Calculated properties

When the reaction Sn-O + CH3OH → Sn-OCH3 + H-O of one molecule with one Sn-O bond in non-crystalline SnO₂ (local geometry of one site picked for a low-energy final state: 2.09 Å bond from the attacked Sn (6 O ligands) to the leaving O (bound to 3 Sn, angles to the bond 106° and 124°)) is calculated with transition-state theory on r2SCAN+rVV10 (remark: not checked against measurements; a learned potential made the glass; other bonds change too; may be several orders of magnitude too high; the search is unsure in glasses with a metal; includes the molecule's move from another atom, where it may react more easily; a higher saddle may lie on the way; no tunnelling or back reaction), the log10(k/s⁻¹) at 25 °C, with the molecule already next to the bond is -6.4.

When W on a Co site at the Σ5 (310)[001] symmetric tilt grain boundary of CaF2-type CoSi₂ (Co substitutional site, 1.8 Å off the boundary plane, 1 solute/0.89 nm²) is calculated with r²SCAN (remark: not checked against measurements; a lower, rearranged form isn't counted), the segregation energy from its most stable form, off the lattice sites beside an empty Co site, in bulk CoSi2 (negative if bound) is -1.24 eV.

We ran HSE06 ΔSCF on r2SCAN geometries on B on Si's site next to Mg on Si's site in alpha-quartz SiO2 in P3221 (charge -1, atom: Mg with 4 O at 1.83 to 2.03 Å, part of the defect) (remark: such values missed their lab check, which had only other elements; the frozen core may make Mg's shifts 10 to 20% too large) and found that its Mg 2p core-level binding energy shift relative to substitutional Mg on the Si site in charge state -2 is 2.77 eV.

When subsurface P interstitial in Nb(110) (P coverage of 1.6 atoms/nm², most favorable site 2.15 to 4.3 Å beneath the surface) is calculated with rev-vdW-DF2, the lowest of the three vibrational frequencies of P (host atoms fixed) is 382 1/cm, the intermediate frequency among the three frozen-host vibrational modes of the phosphorus atom is 385 1/cm and the vibrational wavenumber of P in the frozen host (highest of its three modes) is 505 1/cm.

We ran LAK on r2SCAN geometries on an O atom (bonded to 2 In and 1 Zn at 1.98 to 2.15 Å) in non-crystalline In-Zn oxide of metal composition In:Zn = 5:1 (quenched, defect-free, sample ID 3) (remark: such values missed their lab check; a learned potential made the glass) and found that its ¹⁷O quadrupole coupling constant (C_Q) is 2.47 MHz.

We ran r2SCAN+rVV10 on a free-standing (100) slab of polar orthorhombic (Pca21) ZrO₂ with 4 cation layers (polar axis [001], H₂O-covered surfaces (2 H₂O/26 Å² each)) (remark: this method missed its lab check; the bare film is only metastable) and found that its ΔE per adsorbed H₂O with respect to the clean film (negative when adsorption is favored) is -1.790 eV.

When ZrCl₄ on p(2×2)-O/Pt(111), 0.25 ML O in fcc hollows (intact molecule, surface coverage 0.94 nm^-2) is calculated with rev-vdW-DF2 (remark: a bond of the surface opens), the shortest bond length between an Zr atom of the adsorbate and an O atom of the surface is 1.87 Å.

We ran r²SCAN on a Si dangling-bond trap with three C back-bonds near the nitridated SiO₂/4H-SiC interface on the polar faces (0.7 Å into the 4H-SiC from interface 1, the Si face, (0001), of 4H-SiC against nitrided SiO2, total charge 0, reaction: Si• + H2S → Si-SH + H) (remark: one path at one site in one model; the bonds that change differ from those named; not checked against measurements) and found that its initial-state energy relative to the isolated neutral dangling bond and gas-phase H₂S is 0.63 eV.

When CH₂NH* → CHNH* + H* on Al/Cu-terminated θ-CuAl₂(101) is calculated with rev-vdW-DF2 (remark: not checked against measurements), the surface reaction energy ΔE, each adsorbate in its own cell is 0.42 eV.

When a Zn atom (bonded to 5 O; 3.54 Å from the defect) at interstitial H (charge +1; as a hydroxyl; nearest metals Ga at 2.3 Å, Zn at 2.3 Å, Ga at 2.4 Å, Ga at 2.5 Å and In at 2.8 Å) in amorphous 1:4:1 indium-gallium-zinc oxide is calculated with r²SCAN (remark: not checked against measurements; a learned potential made the glass; without the cell's charged background, about 0.2 eV higher per unit of positive charge; with the core hole its sign may differ), the initial-state ΔBE(Zn 1s) vs. the Zn mean in the defect-free film is 0.14 eV and the initial-state Zn 1s core-level binding energy shift relative to the same atom in the defect-free structure is 0.12 eV.

When a Cd-on-Hf substitution (Cd_Hf) in HfSiO₄ in I4₁/amd is calculated with DD-RSH-CAM (remark: a charge may not be stable), the zero-phonon line energy E_ZPL for capture of an electron by the defect with charge -1 is 6.73 eV, the reorganization energy for electron capture by the q = -1 defect is 1.46 eV, the ⟨ħω⟩ (e⁻ capture, initial q = -1) is 76 meV, the lower-bound Huang-Rhys factor for capture of an electron by the defect with charge -1 is 19.3, the classical electron capture barrier for charge state -1 is 4.74 eV and the vertical emission energy for radiative electron capture by the -1 state is 5.27 eV.

We ran HSE06 on r2SCAN+rVV10 geometries on w-Al₀.₆₇Sc₀.₃₃N with 4.17% As on the anion sublattice (no applied stress, one quasirandom Al₃₂Sc₁₆N₄₆As₂ supercell, lowest-energy route found for polarity inversion of 48 f.u., path unconstrained) (remark: not checked against measurements) and found that its activation barrier for ferroelectric switching is 57.7 meV per formula unit.